{"formula": "low quartz (SiO₂)", "case": "complex formed by an O vacancy and a Hf-for-Si substitution, total magnetic moment 1 μB for q = +1 and 0 μB for q = 0", "xc": "HISS", "remark": "one charge is never the lowest (negative U); this method missed its lab check", "donor level (1+/0) above Ev [eV]": 3.23, "donor level (1+/0) below Ec [eV]": 5.75}
{"formula": "hydrogen-free silicon oxycarbide glass with 9 atomic percent carbon (simulated as Si₄₂C₁₀O₆₄)", "case": "reaction Si-O + HF → Si-F + H-O of one molecule with one Si-O bond, site selected as typical, Si–O distance 1.61 Å, first shell of 4 O for the attacked Si and 2 Si for the leaving O, Si–O–Si = 122°", "xc": "transition-state theory on r²SCAN+rVV10", "remark": "not checked against measurements; the glass is a bond-switching model; may be several orders of magnitude too high; the attacked bond doesn't fully break; no tunnelling or back reaction", "common logarithm of the rate constant in s⁻¹ at T = 25 °C, given a molecule neighboring the bond": -6.8, "common logarithm of the rate per bond in s⁻¹ at sorption equilibrium with 1 bar of gas at 25 °C": -6.9}
{"formula": "amorphous Al2O3 with 7.2 F per nm²", "case": "ligand transfer F* + TiCl4 → Cl* + TiFCl3, which hands Cl to a top Al atom (originally bonded to 2 O and 2 F), 1.11 nm² cell", "xc": "r²SCAN+rVV10", "remark": "one patch of a glass that a learned potential made; the surface is metastable, as it has a lower form", "new Cl–Al bond length in the product [Å]": 2.08}
{"formula": "amorphous 2:1:3 indium-gallium-zinc oxide", "case": "O atom (bonded to 2 In and 1 Ga; 2.55 Å from the defect) at an O vacancy holding two H (charge 0; as two H on metals; the missing O was bonded to 1 In, 1 Ga and 2 Zn; nearest metals Ga at 1.9 Å, Zn at 2.1 Å, Zn at 2.1 Å, In at 2.4 Å and Zn at 3.3 Å)", "xc": "LAK on r²SCAN geometries", "remark": "such values missed their lab check; a learned potential made the glass", "oxygen-17 quadrupolar coupling C_Q [MHz]": 4.59}
{"formula": "(La, Sc) co-doped Ruddlesden-Popper Sr₂TiO₄ (1 La on Sr sites and 1 Sc on Ti sites per 4 formula units)", "case": "lowest arrangement found, stress-free, space group P1, the ideal Ruddlesden-Popper cell's axes a ≤ b, single domain at 0 K and fixed strain", "xc": "r²SCAN+rVV10 with PBEsol's Born charges and ε∞", "remark": "this method missed its lab check; the cell is polar, so this may be a frozen ferroelectric's response", "dielectric constant along b between fields of ±1 MV/cm": 61.1, "change in b-axis polarization from 0 to 1 MV/cm, for the stiffer sign of the field [μC/cm2]": 5.24, "b-axis energy storage density (ESD) at 1 MV/cm in the stiffer sense [J/cm³]": 2.47, "b-axis polarisation at 1 MV/cm relative to zero field (softer sense) [μC/cm2]": 5.41, "energy storage density at 1 MV/cm along b, in the softer direction [J/cm³]": 2.56}
{"formula": "the aqueous cleavage of the Ge-Si bond of GeH(SiH3)F-SiH3 (a cluster model of SiGe) by F⁻", "case": "3 further explicit waters, etchant at 1 mol/L, associative path", "xc": "ωB97M-V/C-PCM//B3LYP-D4", "remark": "this method missed its lab check; the change with temperature is unreliable; ωB97M-V's barriers for Ge and SiGe are far above those from measured etch rates", "log10 k (Eyring, per bond, k in s⁻¹, 80 °C, 1 M etchant)": -8.9}
{"formula": "aqueous reaction H2O + [PH(O)2(OPH(O)(OH))]⁻ → PH(O)(OH)2 + [PH(O)2(OH)]⁻", "case": "1 M in pure H2O, no dissociation, no explicit solvent waters", "xc": "PBE0-D3(BJ)/SMD//B3LYP-D4", "remark": "checked against only a few measurements", "free energy of reaction ΔGr (T = 25 °C) [kJ/mol]": 1.0}
{"formula": "bare Ag(111) substrate", "case": "ordered monolayer of the phosphonic acid C10H6F17O3P (R-PO(OH)2 → RPO3H* + ½ H2, R = 1H,1H,2H,2H-perfluorodecyl), 3.47 × 10¹⁴ molecules/cm², 1 per cell", "xc": "rev-vdW-DF2", "remark": "this kind of calculation missed its lab check; such tilts were far too large", "θ_tilt of the chains (vs surface normal) [deg]": 34}
{"formula": "amorphous 2:1:1 indium-gallium-zinc oxide", "case": "In atom (bonded to 6 O; to 4 O without the defect; 3.04 Å from the defect) at interstitial H (charge -1; as a hydroxyl; nearest metals Zn at 2.3 Å, In at 2.6 Å, In at 2.7 Å, In at 3.0 Å and In at 3.0 Å)", "xc": "HSE06 on r²SCAN geometries", "remark": "such values missed their lab check, which had only other elements; a learned potential made the glass; it may ionize in a larger cell; metals trap two of the electrons, and in HSE06 such forms are almost never as stable as charge +1", "indium-115 quadrupolar coupling C_Q [MHz]": -186}
{"formula": "unmodified HfO₂(-111) in the monoclinic phase", "case": "ordered monolayer of the sulfonic acid C4H10O3S (R-SO3H → RSO3* + H*, R = butyl, H* on a surface anion), 2.29 × 10¹⁴ molecules/cm², 1 per cell", "xc": "rev-vdW-DF2", "number of tail bonds in the gauche conformation [per cell]": 0, "average number of bonds between adsorbate and surface, Nb [per molecule]": 2, "bond length ⟨r(O_mol–Hf_surf)⟩ [Å]": 2.22}
{"formula": "gas-phase dissociative ionization e⁻ + GeMe3I → GeMe3⁺ + I + 2 e⁻", "xc": "CCSD(T)//ωB97X-D3(BJ)", "remark": "not checked against measurements", "reaction threshold energy from thermochemistry at 0 K [eV]": 9.49}
{"formula": "GaH(OH₂) + H⁺ + 2e⁻ channel in the electron ionization of gas-phase GaH₂(OH₂)", "xc": "CCSD(T)//ωB97X-D3(BJ)", "remark": "not checked against measurements", "reaction threshold energy from thermochemistry at 0 K [eV]": 15.38}
{"formula": "clean tungsten (110) surface", "case": "reaction SiH(NMe2)3 → Si(NMe2)3* + H* (SiH(NMe2)3 = tris(dimethylamino)silane) at a full inhibitor layer of aniline (bound by aniline → C6H6N* + ½ H2; 2.0 per nm²), less one molecule per cell,, 1.48 nm² periodic slab, gas held at 10 Pa", "xc": "transition-state theory on rev-vdW-DF2//r²SCAN+rVV10", "remark": "not checked against measurements; from a constrained structure, not a true saddle; with estimated vibrations", "log10(net TOF / s⁻¹) at 150 °C, without competing reactions": 4.3, "log10(net TOF / s⁻¹) at 250 °C, without competing reactions": 4.3, "log10(net TOF / s⁻¹) at 350 °C, without competing reactions": 4.2}
{"formula": "unsupported 6-cation-layer Hf₀.₅Zr₀.₅O₂ (100) slab cleaved from the monoclinic P21/c phase", "case": "layered Hf/Zr ordering, 2 adsorbed H₂O per face, 27 Å² surface cell", "xc": "r²SCAN+rVV10", "remark": "not checked against measurements", "mean surface M–(μ_2-OH) distance [Å]": 2.12, "average net charge from Bader analysis of surface OH attached to 2 metal centers [e]": -0.67, "average bond length d_avg between surface H₂O and its 1 coordinating cation [Å]": 2.21, "⟨q_Bader⟩ of μ_1-H₂O at the surface [e]": -0.01}
{"formula": "amorphous 1:4:1 indium-gallium-zinc oxide", "case": "O atom (bonded to 4 Ga; to 3 Ga without the defect; 2.87 Å from the defect) at interstitial H (charge -1; as H on metal; nearest metals Ga at 1.5 Å, Zn at 1.7 Å, Ga at 2.9 Å, Ga at 3.3 Å and Ga at 3.4 Å)", "xc": "DFT (r2SCAN)", "remark": "not checked against measurements; a learned potential made the glass; usually not the lowest form at this charge; without the cell's charged background, about 0.2 eV higher per unit of positive charge; with the core hole its sign may differ", "initial-state oxygen 1s core-electron binding energy minus its mean value in the film without defects [eV]": 0.28, "ΔEB(O 1s, initial state) with respect to the same site in the defect-free cell [eV]": 0.06}
{"formula": "YSi", "sg": "Cmcm", "case": "Y-on-Si antisite defect", "xc": "PBEsol + dilute-defect thermodynamics with r²SCAN vibrations", "remark": "not checked against measurements", "base-10 logarithm of the equilibrium number of defects per lattice site at 400 °C in the stoichiometric compound": -33.0, "lg cd at thermal equilibrium, 400 °C, +0.2 at.% Si off stoichiometry, cd per lattice site": -47.5, "lg cd at thermal equilibrium, 400 °C, +0.2 at.% Y off stoichiometry, cd per lattice site": -5.1}
{"formula": "transition state of the gas-phase protolysis Ir(acac)(CO)2 + HI → IrI(CO)2 + Hacac", "case": "singlet path; Hacac: acetylacetone (enol), acac: acetylacetonate", "xc": "ωB97X-D3(BJ)", "imaginary frequency magnitude [cm⁻¹]": 102, "Hirshfeld fragment charge (first reactant) [e]": 0.31}
{"formula": "a-InGaO (In:Ga = 1:1)", "case": "O atom (bonded to 1 In and 2 Ga; 2.83 Å from the defect) at interstitial H (charge +1; as a hydroxyl; nearest metals Ga at 2.4 Å, In at 2.7 Å, Ga at 3.0 Å, Ga at 3.0 Å and In at 3.1 Å)", "xc": "LAK on r²SCAN geometries", "remark": "such values missed their lab check; a learned potential made the glass", "oxygen-17 quadrupolar coupling C_Q [MHz]": 4.49}
{"formula": "amorphous In-Ga oxide (In:Ga = 3:1)", "case": "O atom (bonded to 1 In and 2 Ga; 3.44 Å from the defect) at an O vacancy holding one H (charge -1; as H on metal; the missing O was bonded to 1 In and 2 Ga; nearest metals Ga at 1.7 Å, Ga at 1.9 Å, In at 2.0 Å, In at 3.2 Å and Ga at 3.2 Å)", "xc": "LAK on r²SCAN geometries", "remark": "such values missed their lab check; a learned potential made the glass; it may ionize in a larger cell; metals trap two of the electrons, and in HSE06 such forms are almost never as stable as charge +1", "oxygen-17 quadrupolar coupling C_Q [MHz]": 5.67}
{"formula": "adsorbate-free Mo(110)", "case": "C atom (in C4H10AlO; bonded to H, O and 2 C) of reacted AlMe2(OiPr) (split into C4H10AlO (on Mo) and CH3 (on Mo)), adsorption density 0.89 nm⁻²", "xc": "RPBE ΔSCF on r²SCAN+rVV10 geometries", "remark": "its lab check passed, but had no case like this; other products may be lower", "binding energy of the C 1s photoemission line (zero at the Fermi level, calibrated using one measured line) [eV]": 286.65}
{"formula": "wurtzite GaN", "sg": "P63mc", "case": "vacancy of N next to interstitial H, net spin 0 μB at charge +2 and 1 μB at charge +1", "xc": "HISS", "remark": "one charge is never the lowest (negative U); one vibration describes it poorly; such values missed their lab check", "Huang–Rhys S of the final charge state +2 after a vertical transition at the geometry of charge state +1": 38, "effective mode energy in charge state +2, one-dimensional +2/+1 configuration coordinate [meV]": 34, "effective mode energy in charge state +1, one-dimensional +2/+1 configuration coordinate [meV]": 43, "free-to-bound emission linewidth at 0 K (hole capture in charge state +1) [eV]": 0.51}
{"formula": "β-Ga₂O₃ film (C2/m phase, (-201) orientation, free-standing, 6 cation layers)", "case": "hkl for a 12.2 × 3.0 × 5.8 Å cell, 2×1 in-plane cell, +1 H₂O per face per 45 Å²", "xc": "one-shot HSE06 on r²SCAN+rVV10 orbitals and geometries", "remark": "the same calculation in r2SCAN+rVV10 missed its lab check", "surface energy γ (mean of both faces, relative to the crystal and free H2O at 0 K) [J/m2]": 0.4, "mean H₂O uptake energy per molecule, relative to the adsorbate-free film (negative if downhill) [eV]": -1.463}
{"formula": "wurtzite AlN", "sg": "P63mc", "case": "C on N's site next to O on N's site, in its lowest form at each charge", "xc": "hybrid DFT (HSE06)", "remark": "the pair may not be bound; not checked against measurements", "formation energy change ΔE_form at the VBM for defect charge +2 and a -1.5% hydrostatic change in cell volume [meV]": 84, "formation energy change ΔE_form at the VBM for defect charge +2 and a +1.5% hydrostatic change in cell volume [meV]": -84, "change in defect formation energy at -2% biaxial strain in the (001) plane for charge state +2, with the Fermi level at the VBM [meV]": -118, "change in defect formation energy at +2% biaxial strain in the (001) plane for charge state +2, with the Fermi level at the VBM [meV]": 98, "strain-induced shift in formation energy for the lowest-energy defect orientation, uniaxial stress along [100], -1% strain, q = +2, EF = E_VBM [meV]": -70, "strain-induced shift in formation energy for the lowest-energy defect orientation, uniaxial stress along [100], +1% strain, q = +2, EF = E_VBM [meV]": -1}
{"formula": "InGaZnO₄ in a low-density amorphous state at 5.24 g/cm³", "case": "In atom (neighbours O at 2.04, 2.11, 2.13, 2.27 and 2.35 Å; nearest metal Zn at 2.83 Å; 4.79 Å from the defect) at an O vacancy (charge +1; the missing O was bonded to 2 Ga and 2 Zn; nearest metals Ga at 1.7 Å, Zn at 2.1 Å, Zn at 2.3 Å, Ga at 2.6 Å and Zn at 3.5 Å)", "xc": "LAK on r²SCAN geometries", "remark": "a learned potential made the glass; the structure isn't a minimum in HSE06; this form is never the stable one in HSE06", "s-projected atomic spin population (PAW sphere) [electrons]": 0.003, "on-site p spin magnetisation within the PAW radius [electrons]": 0.001, "d-orbital spin population in the atom's PAW sphere [electrons]": 0.000}